First-principles data

## monoclinic barium strontium platinum iodide (Ba3SrPt2I2) (space group Pm)
WC results
density of states N(E) averaged over approximately EF ± 0.4 eV: 0.467 states/eV per atom

## SnSb2As (space group Pmm2)
HSE06 results
density of states N(E) averaged over approximately EF ± 0.4 eV: 0.358 states/eV per atom

## cubic niobium rhodium tin antimonide (Nb4Rh4Sn3Sb) (space group P-43m)
r2SCAN+SOC results
density of states N(E) averaged over approximately EF ± 0.4 eV: 0.864 states/eV per atom

## tetragonal Rh-Co-Al compound RhCo2Al3 (space group P4/mmm)
GGA-PBEsol results
density of states N(E) averaged over approximately EF ± 0.4 eV: 0.425 states/eV per atom
spin polarisation of the electronic states near the Fermi level: 5.95 %
max. atomic spin moment ms: 0.101 Bohr magnetons

## WB2 (space group Cmmm)
r²SCAN results
density of states N(E) averaged over approximately EF ± 0.4 eV: 0.427 states/eV per atom
highest Gamma-point phonon wavenumber of the calculated cell: 872.8 cm⁻¹

## orthorhombic lanthanum cobalt silicide (LaCoSi3) (space group Fmm2)
r²SCAN results
density of states N(E) averaged over approximately EF ± 0.4 eV: 0.342 states/eV per atom
highest Gamma-point phonon wavenumber of the calculated cell: 361.3 cm⁻¹

## tetragonal Mg-Cd-Pt-Au compound MgCd5Pt4Au2 (space group I4/mmm)
GGA-PBEsol results
density of states N(E) averaged over approximately EF ± 0.4 eV: 0.276 states/eV per atom
Hill shear modulus: 39.07 GPa
polycrystalline Young's modulus (Hill): 107.4 GPa
highest Gamma-point phonon wavenumber of the calculated cell: 270.6 cm⁻¹
ΔH_mix relative to Mg3Pt2Au (P4/mmm) and Cd3Pt2Au (P4/mmm): -8.409 meV per atom
Poisson's ratio (Voigt–Reuss–Hill average): 0.374

## trigonal AlAs2Ga5N4 (space group P3m1)
BEEF-vdW results
density of states N(E) averaged over approximately EF ± 0.4 eV: 0.118 states/eV per atom

## Sc4ZrZn (space group P4/mmm)
LDA (VWN) results
density of states N(E) averaged over approximately EF ± 0.4 eV: 1.369 states/eV per atom

## monoclinic PdS4Se2Ta2 (space group C2/m)
HSE06+D3(BJ) results
density of states N(E) averaged over approximately EF ± 0.4 eV: 0.106 states/eV per atom

## Ca4Au4As3P (space group Fmm2)
GGA-PBEsol results
density of states N(E) averaged over approximately EF ± 0.4 eV: 0.266 states/eV per atom
Hill shear modulus: 29.70 GPa
polycrystalline Young's modulus (Hill): 78.06 GPa
highest Gamma-point phonon wavenumber of the calculated cell: 331.2 cm⁻¹
ΔH_mix relative to CaAuAs (P-6m2) and CaAuP (P-6m2): -0.344 meV per atom
Poisson's ratio (Voigt–Reuss–Hill average): 0.314

## orthorhombic Sc-Hf-Zr compound Sc9Hf2Zr (space group Immm), uniaxially strained by -2.25% along [010], zero transverse strain
r²SCAN results
density of states N(E) averaged over approximately EF ± 0.4 eV: 1.460 states/eV per atom
energy relative to the unstrained structure: 2.632 meV per atom
longitudinal stress in uniaxial tension (+) or compression (−): -1.833 GPa

## monoclinic Ta-Pd compound TaPd5 (space group P2/m)
r2SCAN+SOC results
density of states N(E) averaged over approximately EF ± 0.4 eV: 0.482 states/eV per atom

## orthorhombic titanium monotelluride (TiTe) (space group Pnma)
OFR2 results
density of states N(E) averaged over approximately EF ± 0.4 eV: 0.718 states/eV per atom

## orthorhombic La-Cu-Ga compound LaCuGa3 (space group Fmm2)
GGA-PBEsol results
density of states N(E) averaged over approximately EF ± 0.4 eV: 0.320 states/eV per atom

## monoclinic Cd6SSe2Te3 (space group C2)
r²SCAN results
density of states N(E) averaged over approximately EF ± 0.4 eV: 0.158 states/eV per atom

## tetragonal magnesium silver fluoride (MgAgF4) (space group I4/mcm)
optB88-vdW results
density of states N(E) averaged over approximately EF ± 0.4 eV: 0.409 states/eV per atom

## monoclinic Se5TeTi2 (space group Pm)
rVV10 results
density of states N(E) averaged over approximately EF ± 0.4 eV: 0.274 states/eV per atom
Hill shear modulus: 15.28 GPa
polycrystalline Young's modulus (Hill): 39.47 GPa
highest Gamma-point phonon wavenumber of the calculated cell: 295.8 cm⁻¹
ΔH_mix relative to TiSe3 (P21/m) and TiTe3 (P21/m): 0.228 meV per atom
Poisson's ratio (Voigt–Reuss–Hill average): 0.291

## orthorhombic W-Al-Ga compound W4AlGa (space group Cmmm)
GGA-PBEsol results
remark: doubtful: the average over energy may be far from the value at the Fermi level itself, and can even change the other way
density of states N(E) averaged over approximately EF ± 0.4 eV: 0.645 states/eV per atom

## B2 LuZn
LDA results
density of states N(E) averaged over approximately EF ± 0.4 eV: 0.785 states/eV per atom

## orthorhombic Pd-Cd compound PdCd (space group Pmma)
GGA-PBEsol results
density of states N(E) averaged over approximately EF ± 0.4 eV: 0.325 states/eV per atom
orientationally averaged unscreened plasma frequency: 7.237 eV
mean ρ0 × λ over crystal directions: 10.15 10⁻¹⁶ Ω m²

## triclinic Zn-Al-Ga compound Zn9Al2Ga (space group P-1)
HISS results
density of states N(E) averaged over approximately EF ± 0.4 eV: 0.236 states/eV per atom
ΔH_mix relative to Zn3Al (C2/m) and Zn3Ga (C2/m): 0.848 meV per atom

## rhombohedral magnesium cadmium germanide (Mg3CdGe8) (space group R-3m)
vdW-DF2 results
density of states N(E) averaged over approximately EF ± 0.4 eV: 0.284 states/eV per atom

## orthorhombic Mo-W-Ir-Ni compound MoW3Ir2Ni2 (space group Fmm2)
r²SCAN results
density of states N(E) averaged over approximately EF ± 0.4 eV: 0.658 states/eV per atom
highest Gamma-point phonon wavenumber of the calculated cell: 241.0 cm⁻¹
ΔH_mix relative to Mo2IrNi (Pmmm) and W2IrNi (Pmmm): -1.772 meV per atom

## Mo3WO8 (space group Pm-3m)
GGA-PBEsol results
density of states N(E) averaged over approximately EF ± 0.4 eV: 0.370 states/eV per atom
spin polarisation of the electronic states near the Fermi level: -72.84 %
Hill shear modulus: 141.7 GPa
polycrystalline Young's modulus (Hill): 366.8 GPa
max. atomic spin moment ms: 1.310 Bohr magnetons
Poisson's ratio (Voigt–Reuss–Hill average): 0.294

## TaVMn2 (space group Cmmm)
SG4 results
density of states N(E) averaged over approximately EF ± 0.4 eV: 0.468 states/eV per atom

## monoclinic SSeTe4Zr2 (space group Pm)
SCAN+rVV10 results
remark: doubtful: the cells may differ in a second way, such as a distortion that only some of them made, so their differences needn't come from the stated change
density of states N(E) averaged over approximately EF ± 0.4 eV: 0.194 states/eV per atom

## monoclinic Ni-Au compound Ni4Au (space group C2/m)
PBEsol+SOC results
density of states N(E) averaged over approximately EF ± 0.4 eV: 1.464 states/eV per atom
max. atomic spin moment ms: 0.664 Bohr magnetons
largest absolute orbital contribution to an atom's magnetic moment: 0.057 Bohr magnetons

## monoclinic Ni-Au compound NiAu3 (space group C2/m)
GGA-PBEsol results
density of states N(E) averaged over approximately EF ± 0.4 eV: 0.860 states/eV per atom
highest Gamma-point phonon wavenumber of the calculated cell: 244.5 cm⁻¹

## tetragonal W-Mn-Co-Ga compound WMnCoGa (space group I4/mmm)
r²SCAN results
density of states N(E) averaged over approximately EF ± 0.4 eV: 0.724 states/eV per atom
Hill shear modulus: 97.64 GPa
polycrystalline Young's modulus (Hill): 258.5 GPa
highest Gamma-point phonon wavenumber of the calculated cell: 292.2 cm⁻¹
Poisson's ratio (Voigt–Reuss–Hill average): 0.324
polycrystalline longitudinal elastic wave velocity vl: 5.522 km/s

## orthorhombic Pt-Ga compound Pt3Ga (space group Fmmm)
HSE06 results
density of states N(E) averaged over approximately EF ± 0.4 eV: 0.627 states/eV per atom
highest Gamma-point phonon wavenumber of the calculated cell: 190.5 cm⁻¹

## monoclinic molybdenum tungsten carbide (Mo3WC4) (space group Cm)
HSE06 results
density of states N(E) averaged over approximately EF ± 0.4 eV: 0.380 states/eV per atom
Hill shear modulus: 93.05 GPa
polycrystalline Young's modulus (Hill): 242.7 GPa
highest Gamma-point phonon wavenumber of the calculated cell: 672.6 cm⁻¹
ΔH_mix relative to WC (Cmcm) and MoC (Cmcm): -3.543 meV per atom
Poisson's ratio (Voigt–Reuss–Hill average): 0.304